Calculated properties

hydrogenated a-SiCN containing 21 atom % H (Si₄₆N₃₂C₂₆H₂₈ supercell), reaction Si-H + HBr → Si-Br + H2 of one molecule with one Si-H bond, at one 1.49 Å bond picked for a low transition state, with the attacked Si bonded to 1 H and 3 C, and the leaving H to 1 Si / r2SCAN on r2SCAN+rVV10 geometries (remark: not checked against measurements; the glass is a bond-switching model; this glass's gap and easiest reactions may be those of defects) / energy of the molecule beside the bond before it reacts (relative to the free gas and the empty glass) 0.19 eV
non-crystalline HfSiO₄, reaction Si-O + H2S → Si-SH + H-O of one molecule with one Si-O bond, at one 1.62 Å bond picked as typical, with the attacked Si bonded to 4 O, and the leaving O to 2 Si at an angle of 138° to the bond / r2SCAN+rVV10 (remark: not checked against measurements; a learned potential made the glass; the search is unsure in glasses with a metal) / energy of the molecule beside the bond before it reacts (relative to the free gas and the empty glass) -0.01 eV
non-crystalline Nb₂O₅, reaction Nb-O + CH3OH → Nb-OCH3 + H-O of one molecule with one Nb-O bond, at one 2.15 Å bond picked as typical, with the attacked Nb bonded to 6 O, and the leaving O to 3 Nb at angles of 118° and 131° to the bond / PBE0-D3(BJ) on r2SCAN+rVV10 geometries (remark: not checked against measurements; a learned potential made the glass; other bonds change too; the search is unsure in glasses with a metal) / energy of the molecule beside the bond before it reacts (relative to the free gas and the empty glass) 0.40 eV
non-crystalline Zr₂Al₂O₇, reaction Zr-O + NH3 → Zr-NH2 + H-O of one molecule with one Zr-O bond, at one 2.17 Å bond picked as typical, with the attacked Zr bonded to 8 O, and the leaving O to 1 Al and 2 Zr at angles of 97° and 112° to the bond / rev-vdW-DF2 on r2SCAN+rVV10 geometries (remark: not checked against measurements; a learned potential made the glass; other bonds change too; the search is unsure in glasses with a metal) / energy of the molecule beside the bond before it reacts (relative to the free gas and the empty glass) 1.30 eV
non-crystalline Si₂N₂O, reaction Si-O + CH3OH → Si-OCH3 + H-O of one molecule with one Si-O bond, at one 1.63 Å bond picked for a low transition state and for a low product, with the attacked Si bonded to 3 O and 1 N, and the leaving O to 2 Si at an angle of 120° to the bond / PBE0-D3(BJ) on r2SCAN+rVV10 geometries (remark: not checked against measurements; a learned potential made the glass) / energy of the molecule beside the bond before it reacts (relative to the free gas and the empty glass) -0.65 eV
amorphous Y2O3, reaction Y-O + H2 → Y-H + H-O of one molecule with one Y-O bond, at one 2.29 Å bond picked for a low transition state, with the attacked Y bonded to 6 O, and the leaving O to 3 Y at angles of 104° and 151° to the bond / PBE0-D3(BJ) on r2SCAN+rVV10 geometries (remark: not checked against measurements; a learned potential made the glass; the search is unsure in glasses with a metal) / energy of the molecule beside the bond before it reacts (relative to the free gas and the empty glass) 0.14 eV
amorphous silicon oxycarbide with 9% C and no H (modelled as Si42C10O64), reaction Si-C + HBr → Si-Br + H-C of one molecule with one Si-C bond, at one 1.89 Å bond picked as typical, with the attacked Si bonded to 2 O and 2 C, and the leaving C to 4 Si at angles of 82°, 112° and 120° to the bond / PBE0-D3(BJ) on r2SCAN+rVV10 geometries (remark: not checked against measurements; the glass is a bond-switching model) / energy of the molecule beside the bond before it reacts (relative to the free gas and the empty glass) -0.47 eV
non-crystalline SiOCN with 11 atom % H (represented by Si₄₀O₄₀N₁₈C₁₀H₁₄), reaction Si-C + HCl → Si-Cl + H-C of one molecule with one Si-C bond, at one 2.03 Å bond picked for a low transition state, with the attacked Si bonded to 1 O, 1 N and 2 C, and the leaving C to 4 Si at angles of 99°, 115° and 116° to the bond / rev-vdW-DF2 on r2SCAN+rVV10 geometries (remark: not checked against measurements; the glass is a bond-switching model) / energy of the molecule beside the bond before it reacts (relative to the free gas and the empty glass) -0.55 eV
Si₂₇C₁₈O₄₅H₅₄ model of porous organosilicate glass (SiCOH) with two methyls for every three silicon atoms, reaction Si-CH3 + HBr → Si-Br + CH4 of one molecule with one Si-CH3 bond, at one 1.84 Å bond picked for a low transition state, with the attacked Si bonded to 3 O and 1 C, and the leaving C to 3 H and 1 Si at angles of 111°, 111° and 112° to the bond / r2SCAN on r2SCAN+rVV10 geometries (remark: not checked against measurements; the glass is a bond-switching model) / energy of the molecule beside the bond before it reacts (relative to the free gas and the empty glass) -0.22 eV
non-crystalline GeSe, reaction Ge-Ge + CH3OH → Ge-OCH3 + H-Ge of one molecule with one Ge-Ge bond, at one 2.55 Å bond picked for a low transition state, with the attacked Ge bonded to 1 Se and 3 Ge, and the leaving Ge to 3 Se and 1 Ge at angles of 110°, 110° and 127° to the bond / r2SCAN on r2SCAN+rVV10 geometries (remark: not checked against measurements; a learned potential made the glass; other bonds change too) / energy of the molecule beside the bond before it reacts (relative to the free gas and the empty glass) 0.99 eV
phosphosilicate glass with one P to eight Si (modelled as Si32P4O74), reaction P=O + H2 → P(H)-OH of one molecule with one P=O bond, at one 1.46 Å bond picked for a low transition state, with the attacked P bonded to 4 O, and the double bond's O to 1 P / r2SCAN on r2SCAN+rVV10 geometries (remark: not checked against measurements; the glass is a bond-switching model) / energy of the molecule beside the bond before it reacts (relative to the free gas and the empty glass) 0.06 eV
non-crystalline TiO₂, reaction Ti-O + CH3OH → Ti-OCH3 + H-O of one molecule with one Ti-O bond, at one 1.96 Å bond picked as typical, with the attacked Ti bonded to 6 O, and the leaving O to 3 Ti at angles of 99° and 102° to the bond / rev-vdW-DF2 on r2SCAN+rVV10 geometries (remark: not checked against measurements; a learned potential made the glass; other bonds change too; the search is unsure in glasses with a metal) / energy of the molecule beside the bond before it reacts (relative to the free gas and the empty glass) 0.21 eV
amorphous GeS2, reaction S-S + CH3OH → S-OCH3 + H-S of one molecule with one S-S bond, at one 2.06 Å bond picked for a low transition state, with the attacked S bonded to 1 S and 1 Ge, and the leaving S to 1 S and 1 Ge at an angle of 93° to the bond / rev-vdW-DF2 on r2SCAN+rVV10 geometries (remark: not checked against measurements; a learned potential made the glass) / energy of the molecule beside the bond before it reacts (relative to the free gas and the empty glass) -0.18 eV
Si₂₈B₆P₄O₇₅ glass (a borophosphosilicate with Si, B and P in the atomic proportions 14:3:2), reaction Si-O + HBr → Si-Br + H-O of one molecule with one Si-O bond, at one 1.62 Å bond picked for a low transition state, with the attacked Si bonded to 4 O, and the leaving O to 2 Si at an angle of 137° to the bond / rev-vdW-DF2 on r2SCAN+rVV10 geometries (remark: not checked against measurements; the glass is a bond-switching model) / energy of the molecule beside the bond before it reacts (relative to the free gas and the empty glass) -0.38 eV
FSG (SiOF) with 7 at.% F (modeled as Si₃₆F₈O₆₈), reaction Si-F + H2S → Si-SH + HF of one molecule with one Si-F bond, at one 1.58 Å bond picked as typical, with the attacked Si bonded to F at 1.58, O at 1.60, O at 1.60 and O at 1.62 Å, and the leaving F to 1 Si / PBE0-D3(BJ) on r2SCAN+rVV10 geometries (remark: not checked against measurements; the glass is a bond-switching model) / energy of the molecule beside the bond before it reacts (relative to the free gas and the empty glass) -0.50 eV
non-crystalline La₂Si₂O₇, reaction La-O + NH3 → La-NH2 + H-O of one molecule with one La-O bond, at one 2.16 Å bond picked for a low transition state and for a low product, with the attacked La bonded to 6 O, and the leaving O to 3 La at angles of 127° and 138° to the bond / PBE0-D3(BJ) on r2SCAN+rVV10 geometries (remark: not checked against measurements; a learned potential made the glass; the search is unsure in glasses with a metal) / energy of the molecule beside the bond before it reacts (relative to the free gas and the empty glass) -1.15 eV
non-crystalline LaAlO₃, reaction Al-O + H2O → Al-OH + H-O of one molecule with one Al-O bond, at one 1.73 Å bond picked as typical, with the attacked Al bonded to 4 O, and the leaving O to 2 Al and 2 La at angles of 84°, 118° and 131° to the bond / r2SCAN on r2SCAN+rVV10 geometries (remark: not checked against measurements; a learned potential made the glass; other bonds change too; the search is unsure in glasses with a metal) / energy of the molecule beside the bond before it reacts (relative to the free gas and the empty glass) -0.19 eV
non-crystalline WO₃, reaction W-O + H2S → W-SH + H-O of one molecule with one W-O bond, at one 1.7 Å bond picked for a low transition state, with the attacked W bonded to 4 O, and the leaving O to 1 W / rev-vdW-DF2 on r2SCAN+rVV10 geometries (remark: not checked against measurements; a learned potential made the glass; other bonds change too; its cells are open ones, with large voids; the search is unsure in glasses with a metal) / energy of the molecule beside the bond before it reacts (relative to the free gas and the empty glass) -0.73 eV
hydrogenated amorphous silicon carbide (SiC:H) with 42% H (modelled as Si40C44H60), reaction Si-Si + HBr → Si-Br + H-Si of one molecule with one Si-Si bond, at one 2.39 Å bond picked as typical, with the attacked Si bonded to 1 H, 2 C and 1 Si, and the leaving Si to 2 C and 2 Si at angles of 95°, 115° and 130° to the bond / r2SCAN on r2SCAN+rVV10 geometries (remark: not checked against measurements; the glass is a bond-switching model) / energy of the molecule beside the bond before it reacts (relative to the free gas and the empty glass) 0.90 eV